{"formula": "ThNiSn", "sg": "F-43m", "xc": "r²SCAN", "ρ [g/cm3]": 9.63, "energy relative to competing phases [meV atom⁻¹]": -107, "energy of cohesion [eV per atom]": 5.35}
{"formula": "AgAlGeSe₄", "sg": "I-4, #82", "xc": "r2SCAN+rVV10", "ρ [g/cm3]": 5.00, "energy relative to competing phases [meV atom⁻¹]": -8, "energy of cohesion [eV per atom]": 3.66}
{"formula": "Mg2NbN3", "sg": "C2/m", "xc": "r²SCAN", "ρ [g/cm3]": 4.88, "energy relative to competing phases [meV atom⁻¹]": 17, "energy of cohesion [eV per atom]": 5.26}
{"formula": "defect chalcopyrite CdGa2S4", "sg": "I-4", "experiment": "density = 4.032 g/cm³ (tetragonal chalcopyrite type, calculated from lattice parameters)", "xc": "r2SCAN+rVV10", "ρ [g/cm3]": 4.03, "energy relative to competing phases [meV atom⁻¹]": -29, "energy of cohesion [eV per atom]": 3.64}
{"formula": "MoMn₃B₄", "sg": "Pm, #6", "xc": "r²SCAN", "ρ [g/cm3]": 6.93, "energy relative to competing phases [meV atom⁻¹]": 32, "energy of cohesion [eV per atom]": 5.46, "DOS at the Fermi level [per eV per atom]": 0.33}
{"formula": "ThGaGe", "sg": "I4₁md, #109", "case": "without spin polarization", "xc": "r²SCAN", "ρ [g/cm3]": 9.26, "energy of cohesion [eV per atom]": 4.84, "DOS at the Fermi level [per eV per atom]": 0.513}
{"formula": "Ru₂SeS₃", "sg": "P2₁, #4", "xc": "r²SCAN", "ρ [g/cm3]": 6.69, "energy relative to competing phases [meV atom⁻¹]": 25, "energy of cohesion [eV per atom]": 4.63}
{"formula": "ZrAl4C4", "sg": "P-3m1", "xc": "r²SCAN", "ρ [g/cm3]": 3.86, "energy relative to competing phases [meV atom⁻¹]": 18, "energy of cohesion [eV per atom]": 6.01, "DOS at the Fermi level [per eV per atom]": 0.14}
{"formula": "Cs2SeS", "sg": "P21/c", "xc": "r²SCAN", "ρ [g/cm3]": 3.58, "energy relative to competing phases [meV atom⁻¹]": 27, "energy of cohesion [eV per atom]": 2.82}
{"formula": "Ag₂HfSe₂S", "sg": "Cmc2₁, #36", "xc": "r2SCAN+rVV10", "ρ [g/cm3]": 6.55, "energy relative to competing phases [meV atom⁻¹]": 168, "energy of cohesion [eV per atom]": 4.32}
{"formula": "Sr₇Mg₁₆GaO₂₄", "sg": "Fmm2, #42", "xc": "r²SCAN", "ρ [g/cm3]": 4.12, "energy relative to competing phases [meV atom⁻¹]": 128, "energy of cohesion [eV per atom]": 5.11}
{"formula": "Hg3ZnSe4", "sg": "I-42m", "xc": "r2SCAN+rVV10", "ρ [g/cm3]": 7.50, "energy relative to competing phases [meV atom⁻¹]": 24, "energy of cohesion [eV per atom]": 2.20}
{"formula": "Ti2Ni", "sg": "Fd-3m", "xc": "DFT-LDA", "ρ [g/cm3]": 6.14, "energy relative to competing phases [meV atom⁻¹]": 26, "DOS at the Fermi level [per eV per atom]": 1.31}
{"formula": "Y4BiTe3", "sg": "I4/mmm", "xc": "GGA-PBEsol", "ρ [g/cm3]": 6.87, "energy relative to competing phases [meV atom⁻¹]": 19, "DOS at the Fermi level [per eV per atom]": 0.52}
{"formula": "NaTaN₂", "sg": "R-3m, #166", "xc": "r2SCAN+rVV10", "ρ [g/cm3]": 8.18, "energy relative to competing phases [meV atom⁻¹]": -174, "energy of cohesion [eV per atom]": 5.93}
{"formula": "W₂Mo", "sg": "I4/mmm, #139", "xc": "r²SCAN", "ρ [g/cm3]": 16.16, "energy relative to competing phases [meV atom⁻¹]": 2, "DOS at the Fermi level [per eV per atom]": 0.43}